Calculated properties

LAK on r2SCAN geometries run on a-In–Ga–Zn–O with cation ratio In:Ga:Zn = 1:4:1, O atom (bonded to 1 In and 2 Ga; 3.74 Å from the defect) at an O vacancy holding one H (charge -1; as H on metal; the missing O was bonded to 1 In and 2 Ga; nearest metals In at 1.8 Å, Ga at 1.8 Å, Ga at 2.4 Å, Ga at 3.2 Å and Ga at 3.3 Å) (remark: such values missed their lab check; a learned potential made the glass; metals trap two of the electrons, and in HSE06 such forms are almost never as stable as charge +1) finished: ¹⁷O quadrupole coupling constant (C_Q) = 4.66 MHz
LAK on r2SCAN geometries run on amorphous indium-zinc oxide (5:1 In:Zn), O atom (bonded to 2 In and 1 Zn; to 3 In and 1 Zn without the defect; 3.52 Å from the defect) at interstitial H (charge +1; as a hydroxyl; nearest metals Zn at 2.4 Å, In at 2.6 Å, In at 2.7 Å, In at 3.0 Å and In at 3.1 Å) (remark: such values missed their lab check; a learned potential made the glass) finished: ¹⁷O quadrupole coupling constant (C_Q) = 3.57 MHz
LAK on r2SCAN geometries run on amorphous In-Zn oxide (In:Zn = 1:2), O atom (bonded to 2 In and 2 Zn at 1.96 to 2.34 Å), defect-free, quenched sample 7 (remark: such values missed their lab check; a learned potential made the glass) finished: ¹⁷O quadrupole coupling constant (C_Q) = -1.16 MHz
r²SCAN run on amorphous indium-gallium oxide (1:2 In:Ga), O atom (of a hydroxyl; neighbours Ga at 1.96 Å (which has 5 O), In at 2.18 Å (6 O), In at 2.60 Å (4 O); H at 0.979 Å; 0.98 Å from the defect) at interstitial H (charge -1; as a hydroxyl; nearest metals Ga at 2.5 Å, In at 2.7 Å, Ga at 3.1 Å, In at 3.2 Å and Ga at 3.2 Å) (remark: such values missed their lab check; a learned potential made the glass; the structure isn't a minimum in HSE06; metals trap two of the electrons, and in HSE06 such forms are almost never as stable as charge +1; includes a lasting rearrangement of the glass) finished: ¹⁷O quadrupole coupling constant (C_Q) = -6.03 MHz, quadrupolar asymmetry = 0.85